We ran PBEsol on rescaled r2SCAN geometries on cleavage on the (100) plane of HfO2 in Pca21 (polar orthorhombic structure, axes b < c < a, cut between atomic planes 0.17 Å apart, with O outermost on both sides) (remark: not checked against measurements; may depend on the slab's thickness; not fully relaxed) and found that its work of cleavage into two relaxed (1×1) surfaces is 3.29 J/m².

When cleavage along a (100) plane doped with Rh at Cu sites in cubic Cu in Fm3̄m, No. 225 (1 Rh per 4 primitive in-plane unit cells (planar density 3.92 × 10¹⁴ cm⁻²), electrically neutral cell, fracture plane between layers initially 1.79 Å apart) is calculated with RPBE on rescaled r2SCAN geometries (remark: not checked against measurements), the Griffith work of fracture after relaxation (both fracture surfaces together) is 2.74 J/m².

When cleavage along the (100) plane of cubic InAs in F4̄3m, No. 216 (stepped cut, 6.11 × 6.11 Å cell) is calculated with PBEsol on rescaled r2SCAN geometries (remark: not checked against measurements; may be of another magnetic state; the clean faces are a reconstruction, which may need heat to form; may depend on the slab's thickness), the relaxed work of separation W_sep for the lowest-energy structure found with r2SCAN (both surfaces combined) is 1.40 J/m².

We ran r2SCAN+rVV10 on r2SCAN geometries on cleavage along the (010) plane of orthorhombic ZrSi₂ in Cmcm, No. 63 (C49-type, axis order c < a < b, non-planar stepped cut, 3.67 Å × 7.37 Å cell) (remark: not checked against measurements) and found that its relaxed work of separation W_sep for the lowest-energy structure found with r2SCAN (both surfaces combined) is 3.57 J/m².

We ran PBEsol on rescaled r2SCAN geometries on cleavage along the (101) plane of tetragonal SnO₂ in P4₂/mnm, No. 136 (rutile form, two oxygen-terminated surfaces, layer spacing at the cut 1.03 Å before cleavage) (remark: not checked against measurements) and found that its work of cleavage into two relaxed (1×1) surfaces is 3.14 J/m², its ideal work of separation W_sep to create two unrelaxed surfaces is 3.88 J/m² and its ideal cleavage strength (rigid separation, estimated at the opening where the r2SCAN stress peaks) is 33.1 GPa.

We ran RPBE on rescaled r2SCAN geometries on cleavage on the (210) plane of Mo in Im-3m (with a stepped cut in a cell of 3.15 × 14.09 Å) (remark: not checked against measurements; may be of another magnetic state) and found that its relaxed work of separation W_sep for the lowest-energy structure found with r2SCAN (both surfaces combined) is 5.82 J/m².

When cleavage along the (110) plane of cubic ZrN in Fm3̄m, No. 225 (separated between two adjacent mixed Zr–N layers, originally 1.62 Å apart) is calculated with DFT (r2SCAN) (remark: not checked against measurements; r2SCAN probably overstates the clean faces' magnetism), the work of cleavage into two relaxed (1×1) surfaces is 5.48 J/m², the ideal work of separation W_sep to create two unrelaxed surfaces is 6.00 J/m², the critical cleavage stress σc for rigid separation is 40.6 GPa, the separation δ at maximum traction is 0.6 Å and the rigid W_sep per broken bond is 1.39 eV.

When cleavage along the (100) plane of cubic HfC in Fm3̄m, No. 225 (separated between two adjacent mixed Hf–C layers, originally 2.32 Å apart) is calculated with RPBE on rescaled r2SCAN geometries (remark: not checked against measurements), the work of cleavage into two relaxed (1×1) surfaces is 3.06 J/m², the ideal work of separation W_sep to create two unrelaxed surfaces is 3.27 J/m² and the ideal cleavage strength (rigid separation, estimated at the opening where the r2SCAN stress peaks) is 26.8 GPa.

We ran PBEsol on rescaled r2SCAN geometries on cleavage along the (111) plane of cubic PbTe in Fm3̄m, No. 225 (stepped cut, 4.62 × 8.00 Å cell) (remark: not checked against measurements; may be of another magnetic state; may depend on the slab's thickness) and found that its relaxed work of separation W_sep for the lowest-energy structure found with r2SCAN (both surfaces combined) is 0.782 J/m².